[HSE06 on r2SCAN geometries] low-density amorphous structure of InGaZnO4 at 5.24 grams per cubic centimetre, Zn atom (bonded to 4 O; 2.57 Å from the defect) at interstitial H (charge +1; as a hydroxyl; nearest metals Ga at 2.3 Å, Zn at 2.6 Å, Zn at 2.8 Å, Ga at 3.3 Å and In at 3.5 Å) (remark: such values missed their lab check; a learned potential made the glass): ⁶⁷Zn quadrupole coupling constant (C_Q) = 13.2 MHz